Computed values

[HISS] SiO2 on Si(001) (model 3), Si dangling bond (backed by three Si, a model of the Pb1 centre) near the interface, 1.1 Å into the Si from interface 1 (remark: one site in one model; the same calculation in HSE06 failed its lab check): effective correlation energy U (charge 0) = 1.20 eV
[HISS] 4H-SiC, substitutional Mg impurity at the Si site, Si(k) site, total magnetization 2 μ_B (q = 0) and 1 μ_B (q = -1) (remark: such values missed their lab check): relaxation energy (charge 0, from the geometry of charge -1) = 0.41 eV, Huang Rhys factor (charge 0, from the geometry of charge -1) = 5.7, effective phonon energy (charge 0, along the 0/-1 configuration coordinate) = 64 meV, relaxation energy (charge -1, from the geometry of charge 0) = 0.45 eV, Huang Rhys factor (charge -1, from the geometry of charge 0) = 6.0, effective phonon energy (charge -1, along the 0/-1 configuration coordinate) = 69 meV
[r2SCAN+rVV10//rev-vdW-DF2] loss of one H atom from adsorbed NHN to the Ni(111) surface, leaving N2* and H* (remark: not checked against measurements): reaction energy (each species adsorbed separately) = -1.26 eV
[HISS] an O vacancy holding one H in amorphous InGaZnO4 of low density (5.24 g/cm³) (remark: a learned potential made the glass; not checked against measurements): standard deviation over sites of the lowest single-hop barrier (charge +1, from H on metal to a hydroxyl) = 0.32 eV, standard deviation over sites of the lowest single-hop barrier (charge +1, H moves among the metals) = 0.80 eV
[HISS] vacant O site near the boundary between non-crystalline Al2O3 and non-crystalline InGaZnO4, d = 3.2 Å from interface 1 into a-Al2O3, local coordination 4 × Al (remark: one site in one model; shallow levels aren't counted; the defect moves or rebonds away from this site; a lower structure may be missing): stable charge across the gap of amorphous InGaZnO4 = 2 e
[r²SCAN] a-InGaZnO (In:Ga:Zn = 1:4:1), nearest metal to an H on metal at an O vacancy holding two H (charge 0) (remark: such values missed their lab check; a learned potential made the glass): size of the quadrupole coupling C_Q of ⁷¹Ga (mean over 4 sites where that is Ga) = 22.7 MHz, size of the quadrupole coupling C_Q of ⁷¹Ga (lowest of 4 sites where that is Ga) = 18.2 MHz, size of the quadrupole coupling C_Q of ⁷¹Ga (highest of 4 sites where that is Ga) = 28.6 MHz, scatter (1σ) of the size of the quadrupole coupling C_Q of ⁷¹Ga (over 4 sites where that is Ga) = 4.7 MHz
[r2SCAN+rVV10] amorphous SiO2 with 4.1 F per nm², etch step (*O)2SiF2 + CF3(g) → (*O)SiF2(CF3) + *O• (CF3• breaking the Si-O back bond, from the Si side), at a site with one Si that starts bonded to F at 1.56, F at 1.58, O at 1.60 and O at 1.61 Å, whose 1.61 Å bond breaks, 1.45 nm² cell (remark: this method missed its lab check on barriers; a lower path may exist; one patch of a glass that a learned potential made; one site of one small amorphous model; semilocal DFT tends to lower or remove radicals' barriers; the surface is metastable, as it has a lower form): activation barrier (from the adsorbed state) = 2.72 eV, transition-state energy (relative to the separated reactants) = 2.53 eV, reverse barrier = 0.05 eV, overall barrier (largest rise from any state to a later one) = 2.72 eV
[PBEsol ΔSCF on r2SCAN+rVV10 geometries] clean (100)-oriented TiN surface, C atom (bonded to H, 2 C and Co; one of 2 alike) of intact adsorbed CoCp(CO)2, adsorbate coverage of 0.86 per nm² (remark: its lab check passed, but had no case like this; partly dissociated, with a bond stretched by over 18%): core-level C 1s binding energy (from the Fermi level, calibrated to one measured line) = 284.45 eV
[r2SCAN+rVV10] 5-atom Cu cluster on bare hexagonal La2O3(0001), lowest-energy non-flat-lying structure: shortest Cu-Cu distance within the cluster = 2.28 Å, shortest distance to a surface O atom = 1.92 Å, net Bader charge on the cluster = -0.03 e, net Hirshfeld spin moment on the cluster = 0.7 μB, adhesion energy against the free cluster frozen in this shape (positive if bound) = 4.24 eV
[HSE] vacant O site near the boundary between non-crystalline SiO2 and non-crystalline InGaZnO4, 2.2 Å into the amorphous InGaZnO4 from interface 2, total charge 0, reaction: the O vacancy + H2 → 2 H on its cations (remark: one path at one site in one model; the products have a lower arrangement; not checked against measurements): reverse barrier = 1.27 eV, reaction energy (final less initial state) = -0.36 eV
[r2SCAN ΔSCF on r2SCAN+rVV10 geometries] hydroxylated m-HfO2(-111) slab with 2.3 singly coordinated and 2.3 bridge-bonded OH groups per nm² of surface, O atom (bonded to C and Hf; accepting an H bond from O) of intact adsorbed Hf(OMe)4, adsorbate coverage of 0.76 per nm² (remark: not checked against measurements; a bond of the surface opens): core-level O 1s binding-energy shift (relative to O bonded to C and Hf in gaseous Hf(OMe)4) = -0.88 eV, initial-state part of the O 1s shift (relative to O bonded to C and Hf in gaseous Hf(OMe)4) = 0.31 eV, final-state (screening) part of the O 1s shift (relative to O bonded to C and Hf in gaseous Hf(OMe)4) = -1.19 eV
[HISS] vacant O site near the boundary between non-crystalline Al2O3 and non-crystalline InGa3Zn2O8, 4.9 Å into the amorphous InGa3Zn2O8 from interface 1, total charge +1, reaction: H in the O vacancy → the vacancy + H on a nearby anion (remark: one path at one site in one model; not checked against measurements): forward barrier = 1.01 eV, reverse barrier = 0.58 eV, reaction energy (final less initial state) = 0.42 eV
[HISS] N_O in amorphous Ga-Zn oxide (Ga:Zn = 1:2), on O site, pre-defect bond distances 1.92 Å to Ga and 1.96/1.99/2.09 Å to Zn (remark: a learned potential made the glass; not checked against measurements, and a related check on crystals missed; a single hole may be bound too weakly; one site in one model): effective correlation energy U = -0.37 eV
[r2SCAN + spin-orbit coupling] strontium silver silicide SrAg2Si2 (space group I4/mmm) (remark: not checked against measurements): squared Drude plasma energy (along a) = 25.1 eV², squared Drude plasma energy (along c) = 35.7 eV²
[RPBE//rev-vdW-DF2] reaction CHCHCHCHCH(a) → CHCHCCHCH(a) + H(a) on δ-Ni2Si(100), Ni termination, b < a < c axis convention: activation barrier from the adsorbed reactant = 0.83 eV
[LAK on r2SCAN geometries] a-InGaZnO (In:Ga:Zn = 4:2:3), Zn atom (bonded to 6 O; to 5 O without the defect; 3.64 Å from the defect) at an O vacancy (charge +2; the missing O was bonded to 2 In, 1 Ga and 1 Zn; nearest metals Ga at 2.0 Å, In at 2.1 Å, In at 2.5 Å, Zn at 2.6 Å and Zn at 3.2 Å) (remark: such values missed their lab check; a learned potential made the glass; the sign means little, as η is near 1): quadrupole coupling C_Q of ⁶⁷Zn = -10.9 MHz